First-principles data

conversion of surface-bound CH₃OH to surface-bound CH₂OH and one H adatom on Ir(211) with acac preadsorbed at an areal density of 1.6 nm⁻², 1.82 nm² cell, acac: acetylacetonate; r2SCAN+rVV10//rev-vdW-DF2 (remark: not checked against measurements; the layer has a lower arrangement that the search missed; the search may have missed a lower arrangement of the layer); ΔE of reaction with adsorbates at infinite separation: -0.66 eV
α-cristobalite SiO₂(101) with a single-silanol density of 4.9 nm⁻², reaction O-SiH(NMe2)2* + OH → O-SiH(NMe2)(OH)* + NMe2 (ligand's substitution by a radical; following O-H* + SiH(NMe2)3 → O-SiH(NMe2)2* + HNMe2; the grafted Si is bonded to one O of the surface), 1.63 nm² surface cell; RPBE//r2SCAN+rVV10 (remark: not checked against measurements); reaction energy from separated reactants to separated products: -1.85 eV; ΔE_rxn (separated reactants → separated products, best site found): -1.90 eV; relative energy of the adsorbed product state before desorption (separated reactants = 0): -2.02 eV; gaseous product desorption energy: 0.17 eV
the reaction HCOOH* → COOH* + H* on Rh(111) precovered with 1.3 acac per nm², 1.57 nm² cell, acac: acetylacetonate; optB88-vdW//rev-vdW-DF2 (remark: not checked against measurements); ΔE of reaction with adsorbates at infinite separation: -0.63 eV
SiH₄(a) → SiH₃(a) + H(a) on the Mo(321) surface with a preadsorbed fluorine density of 10.8 atoms/nm², 1.11 nm² surface supercell; r2SCAN+rVV10//rev-vdW-DF2 (remark: not checked against measurements; the layer rearranges into a higher form than its reference, and a lower one may exist; an adsorbed state may be short-lived; it may split as it lands); ΔE of reaction with adsorbates at infinite separation: -0.33 eV
N₂H₄* → NH₂NH* + H* on Ru(0001) precovered with 1.3 dmpd nm⁻², 1.59 nm² cell, dmpd: 2,4-dimethylpentadienyl; r2SCAN+rVV10//rev-vdW-DF2 (remark: not checked against measurements); ΔE of reaction with adsorbates at infinite separation: -0.80 eV
AlCl₂* → AlCl* + Cl* on the Al-terminated NiAl(100) surface; r2SCAN+rVV10//rev-vdW-DF2 (remark: this method puts whole depositions too far uphill); ΔE of reaction with adsorbates at infinite separation: -0.63 eV